Calculated properties

RPBE ΔSCF on r²SCAN+rVV10 geometries gives a surface Co atom (bonded to 9 Co, and to 2 C and Ru of the adsorbate; 0.3 Å above the adsorbate-free surface's top heavy atom) beside intact adsorbed RuCp2 on Co(0001) (clean surface) (coverage 1.19 per nm²) (remark: its lab check passed, but had no case like this; partly dissociated, with a bond stretched by over 18%; its calibration, in a metal, may not carry over; at best metastable, as a reacted form is lower; about the mean of a spin-split line) a Co 2p3/2 binding energy (referenced to the Fermi level, calibrated to one measured line) of 778.23 eV.